Computed values

| Formula | Symmetry | Case | Functional | Result |
|---|---|---|---|---|
| HfZr3O8 | #1 | biaxially strained by +1.5% in the (001) plane | r2SCAN meta-GGA | calculated direct band gap 4.521 eV |
| C10H12N2O4 | #2 | - | HSE06+D3(BJ) | calculated direct band gap 5.184 eV |
| MgTlO6Br | #149 | - | SevenNet-0 (machine-learned potential) | E_form -0.52 eV/atom |
| COSe | R3m | on the lattice of COS | r²SCAN+D3(BJ) | arithmetic mean of the Voigt and Reuss shear moduli 6.82 GPa; Hill-averaged Young's modulus 17.43 GPa; second-order elastic constant C11 18.95 GPa; second-order elastic constant C12 8.12 GPa; second-order elastic constant C13 3.61 GPa |